[DFT-PBEsol] ordered Sc0.25Al0.75N (R3m): lowest zone-center optical phonon frequency (negative if imaginary) = 92.30 cm-1, direction-averaged optical dielectric constant = 5.403, isotropically averaged refractive index n(λ → ∞) = 2.324, linear birefringence (e-ray index minus o-ray index) = -0.054
[DFT-r2SCAN] MnPtBr6 (R-3) (remark: doubtful: two programs disagree under PBEsol): maximum atom-resolved spin moment = 4.504 Bohr magnetons
[DFT-HSE06] Sr3Sc4O9 (R-3): V/N = 13.6 Å³/atom
[PET-OMAD-S (machine-learned potential)] LaSc2Ga3 (P4/mmm), +1.6% biaxial strain parallel to (001), zero out-of-plane strain: lowest zone-center optical phonon frequency (negative if imaginary) = 75.09 cm-1
[DFT-r2SCAN] Ta2Ir (I4/mmm), in the unit cell of Zr2Ir: average nearest-neighbor distance = 2.894 Å, ⟨d⟩ from the Ta site to its 14 NNs = 3.129 Å
[DFT-HSE06] Ba3Hf2PbO9 (P-3m1): calculated minimum direct energy gap = 4.877 eV
[MACE-MPA-0 (machine-learned potential)] Mo3Rh2Ni (P-6m2): formation energy = -0.01 eV atom⁻¹
[DFT-r2SCAN] Al2ScSn (P4/mmm), on the lattice of Mg2ScSn: electronic density of states near the Fermi level (within about 0.2 eV) = 0.501 states/eV per atom, directionally averaged bare plasma frequency = 6.502 eV, ωp (basal plane) = 6.186 eV, bare c-axis plasma frequency ωp,c = 7.092 eV, product of resistivity and electron mean free path, averaged over directions = 11.01 10⁻¹⁶ Ω m², resistivity–mean free path product in the basal plane = 12.29 10⁻¹⁶ Ω m²